Computed values

CH2CH2I adsorbed on Ru(0001) precovered with 5.9 CH3 per nm², 1.02 nm² cell by r2SCAN+rVV10//rev-vdW-DF2 (remark: the same calculation in rev-vdW-DF2 missed its lab check on clean surfaces; an adsorbed state may be short-lived) -> E_form (ref. CH4(g), HI(g), H2(g)) 1.24 eV
CHCHCHCCHO on the (111) surface of copper by optB88-vdW//rev-vdW-DF2 (remark: the same calculation in rev-vdW-DF2 missed its lab check) -> E_form (ref. CH4(g), H2O(g), H2(g)) 7.25 eV